4H-silicon carbide, Be incorporated on the Si sublattice paired with F incorporated on the C sublattice, 4H polytype, charge 0, spin 1/2, on the hexagonal site of Si and the quasi-cubic site of C, about C1 symmetry, nucleus: Si with 3 C at 1.83 to 1.85 Å and 1 F at 1.85 Å, 3.45 Å from the atom with the most spin by DD-PBE0 on HSE06 geometries (remark: this charge is never the stable one; the isotropic part lacks core polarization) => isotropic ²⁹Si hyperfine parameter A_iso -7.83 MHz, ²⁹Si anisotropic hyperfine parameter b (with A∥ = a + 2b) -5.83 MHz